DFT results

TASK gives Rb2WBr2I4 [I4/mmm] (remark: doubtful: a missing or small moment may come from starting with too little spin, or none) a calculated band gap Eg of 0.0 eV.